First-principles data

With LDA, we obtain for the neutral V_S defect (site 3 of 4) in MoW₂NbS₈ [P6̄m2] (36 atoms per supercell) a density of states within about 0.4 eV of the Fermi level of 0.210 states/eV per atom. Calculations on Te substituting for Se (next to 4 Hg) in HgZn2S2Se [P3m1] (1 in 6) with GGA-PBE yield a lattice constant a of 4.004 Å, a lattice constant c of 20.36 Å, a mean distance from the doped site to its 4 nearest neighbours of 2.853 Å and a change in volume per atom of 0.691 %. Calculations on Hf substituting for Ta in M'-YTaO4 [P2/c] (1 in 4) with MS2 yield a net spin moment of the cell of 1 μB and a largest spin moment on one atom of 0.253 μB. With LDA, we obtain for Ni₃O₄ [I4₁/amd] (remark: doubtful) a density of states within about 0.4 eV of the Fermi level of 0.572 states/eV per atom, a spin polarisation near the Fermi level of -39.61 % and a largest spin moment on one atom of 0.754 μB. Calculations on the neutral Al_Ga defect in AlGa₂As₃ [Imm2] (30 atoms per supercell) with GGA-PBEsol yield a mean outward shift of the defect site's first shell of neighbours of -0.005 Å and a largest shift of a host atom of 0.006 Å. Calculations on a sheet of ZrTiSe2Te2 [Pm] (1 layer) with SevenNet-0 (machine-learned potential) (remark: doubtful: it includes the strain energy of another functional's geometry) yield a formation energy of -1.0 eV per atom. With GGA-PBE, we obtain for NiCoSi₄ [R3̄m] a lattice constant a of 3.811 Å, a lattice constant c of 18.71 Å, a density of 4.869 g/cm³, a mean distance to the nearest neighbour of 2.316 Å and a shortest distance between two atoms of 2.302 Å. Calculations on a free-standing 2D crystal of ordered In₀.₅Ga₀.₅Se [P3m1] (4-layer) with PBEsol+D3 yield an electron affinity of 4.8 eV. Calculations on In2Ga4N3As3 [P3m1] with GGA-PBE yield a density of states within about 0.4 eV of the Fermi level of 0.130 states/eV per atom. Calculations on the t-HfO₂(100) surface (film thickness 3.6 Å) with HSE06@PBE yield an ionization potential of 7.2 eV. Calculations on Li4Zn4AsP3 [P-43m] with GGA-PBE yield a hole mass (harmonic mean over directions) of 0.195 m_e, a shear modulus (Hill average) of 48.07 GPa, a Young's modulus (Hill average) of 114.3 GPa, a highest zone-centre vibration of the computed cell of 386.9 cm⁻¹, an energy of mixing from LiZnP and LiZnAs in the F-43m structure of 4.061 meV/atom and a Poisson's ratio (Hill average) of 0.189. Calculations on AlAgSeTe [Cc] with HSE06@PBE yield a computed band gap of 1.9 eV. With PET-OMat-S (machine-learned potential), we obtain for BaSeS3 [P21/m] a volume of 29 Å³ per atom. With r²SCAN, we obtain for the neutral V_Hf defect (site 1 of 3) in NbTaHf₂C₄ [C2/m] (32 atoms per supercell) a mean outward shift of the defect site's first shell of neighbours of 0.065 Å and a largest shift of a host atom of 0.085 Å. With r²SCAN+D4, we obtain for Cd3ZnS4 [Cm] a computed band gap of 1.7 eV. With GGA-PBE, we obtain for PbPdSr₄ [Pmn2₁] a formation energy of -0.5 eV per atom. Calculations on the neutral V_Te defect (site 4 of 4) in ordered W₀.₂₅Mo₀.₇₅Te₂ [Imm2] (24 atoms per supercell) with rVV10 yield a mean outward shift of the defect site's first shell of neighbours of -0.121 Å and a largest shift of a host atom of 0.150 Å. With GGA-PBEsol, we obtain for the neutral V_W defect (6-fold site) in W₃ZrHf₂N₆ [P6̄] (36-atom cell, μi = μi(pure element)) a formation energy of 2.6 eV. With GGA-PBE, we obtain for the Ti_Re defect in Fe₃Re [P6₃/mmc] (1-in-6 replacement) a spin polarisation near the Fermi level of -14.51 % and a largest spin moment on one atom of 0.338 μB. Calculations on the CdTe(110) surface (film thickness 11.7 Å) with SCAN yield an electron affinity of 4.0 eV. Experimentally, CdTe (zinc blende, F-43m) has an electron affinity of 4.28 eV (300 K). Calculations on the TiZrPb₂O₆(010) surface [Amm2] (film thickness 12.0 Å) with GGA-PBE yield a computed smallest direct gap of 2.569 eV. With r²SCAN, we obtain for a free-standing 2D crystal of Sn₃Pb₂SrO₆ (remark: doubtful: it includes the strain energy of another functional's geometry) an energy of mixing from PbSnO2 and SrSnO2 as such sheets of -28.43 meV/atom. Calculations on ordered Ga₀.₂Al₀.₈As [Imm2] with GGA-PBEsol yield a bulk modulus of 72 GPa. With GGA-PBE, we obtain for the AgAu(101̄1) surface [R3̄m] (film thickness 5.0 Å) a surface energy of 0.8 J/m². Calculations on TiHf₃S₄Se₄ [P3m1] with GGA-PBEsol yield a computed gap between filled and empty levels of 0.079 eV. With LDA, we obtain for the Ti₅HfN₆(100) surface [C2/m] (film thickness 9.0 Å) a density of states within about 0.2 eV of the Fermi level of 0.352 states/eV per atom. Calculations on the ordered K₀.₅Na₀.₅I(112̄0) surface [R3̄m] (film thickness 7.1 Å) with GGA-PBEsol yield a mean distance to the nearest neighbour of 3.209 Å, a distance between the film's outermost nuclei of 4.982 Å and a shortest distance between two atoms of 3.115 Å. Calculations on the neutral Hᵢ defect in ordered Ge₀.₇₅Si₀.₂₅ [P6̄m2] (32 atoms per supercell) with r²SCAN yield a largest shift of a host atom of 0.502 Å. With PW91, we obtain for the PdNi(112̄0) surface [R3̄m] (film thickness 8.1 Å) (remark: doubtful: it includes the strain energy of another functional's geometry) a surface energy of 1.9 J/m². Calculations on the RhSi(010) surface [P2₁/c] (film thickness 6.9 Å) with RPBE yield a work function of 4.4 eV. Calculations on Li2PdO2 [Immm] with GGA-PBEsol yield a computed widest gap near the Fermi level of 1.066 eV and a computed gap between filled and empty levels of 1.066 eV. Calculations on a free-standing 2D crystal of PtSnSe₄ [P2/m] (1 layer thick) with PBE+D3(BJ) yield a formation energy of -0.3 eV per atom.